Task: estimate the r2SCAN meta-GGA result for In3NSb2 in P3m1.
Answer: ΔHf 0.15 eV/atom

Task: estimate the r2SCAN+D3(BJ)-ATM result for TaMoS4 in P-6m2.
Answer: atomic volume 18.9 Å3/atom